| compound | symmetry | method | remark | result |
|---|---|---|---|---|
| In4GaAlSb6 | Cm, monoclinic | GGA-PBE | doubtful: it includes the strain energy of another functional's geometry | formation enthalpy -0.13 eV/atom |
| ZnSiN2 | R3m | GW (G0W0 from PBE) | - | theoretical energy gap 1.81 eV |